Formula & Space group & Functional & Result \\
\hline
LaCo2Sn2B & P4/mmm & OFR2 & electronic density of states near the Fermi level (within about 0.2 eV) 0.500 states/eV per atom; degree of spin polarisation around EF 16.30 %; maximum atom-resolved spin moment 0.912 μB \\
VW2 & C2/m & AM05 & electronic density of states near the Fermi level (within about 0.2 eV) 0.518 states/eV per atom \\